Computed values

When LiInS<sub>2</sub> (space group I4/mcm, No. 140) is calculated with r2SCAN+rVV10, the theoretical direct band gap is 2.453 eV. When LiInS2 (Pna21) is measured, the band gap is 3.59 eV (298 K).